Calculated properties

CdTiAs2 [R3m] by PBEsol (remark: doubtful) -> hole mass (harmonic mean over directions) 0.753 m_e
ZrTa3Si4 [Pmm2], under 12 GPa pressure by PBE -> calculated band gap 0.00 eV
EuGa2Ge4 [Cmcm] by PBE+U -> net moment 1.00 μB per atom
MgZn4S4Se [R3m] by LDA -> volume 19.9 Å³ per atom
MgCd3O4 [P3m1], +0.5% uniaxial strain along [0001] by HSE06@PBE -> calculated smallest direct gap 1.436 eV
WS2 (tungsten disulphide) [P6_3/mmc], -1.2% (0001) biaxial strain by PET-MAD-S 1.6+D3(BJ) (machine-learned potential) -> energy relative to the unstrained cell 5.355 meV/atom, mean in-plane stress, positive in tension -4.024 GPa
TaSbO5 [Pmmm] by MACE-MPA-0 (machine-learned potential) -> energy of formation -2.18 eV per atom
Zn2AsBr [R3m] by LDA -> lowest optical phonon at the zone centre (negative if imaginary) 39.85 cm⁻¹
Hf3TiN4 [Cmmm] by PET-MAD-S 1.6 (machine-learned potential) -> bulk modulus 230 GPa
ZrHf5N6 [C2/m] by SevenNet-0 (machine-learned potential) -> energy of formation -1.78 eV per atom
InAlO3 [P6_3/mmc], under 4.5 GPa pressure by PBE -> mean electron mass 0.28 electron masses
Nb3V3As2 [R32], [11-20] axis strained uniaxially by +1.6% by PBE (remark: doubtful) -> density of states within about 0.2 eV of the Fermi level 0.571 states/eV per atom
zinc blende gallium(III) nitride, +2.4% (001) biaxial strain, out-of-plane dimension fixed by HSE06@PBE -> calculated band gap 2.57 eV [experiment: unstrained GaN (zincblende, F-43m): band gap 3.3 eV (direct)]
Ga3AlPBi3 [Cm] by PBE -> density 6.213 g/cm³, mean distance to the nearest neighbour 2.588 Å, lattice constant a 14.53 Å, lattice constant b 4.390 Å, lattice constant c 7.611 Å, β of the conventional cell 100.0 °
PbCaZr2O6 [P4/mmm] by PBEsol -> calculated smallest direct gap 2.820 eV
SrHfO3 [P4/mbm] by HSE06@PBE -> calculated band gap 5.52 eV [experiment: SrHfO3 (cubic perovskite, Pm-3m): band gap 6.1 eV]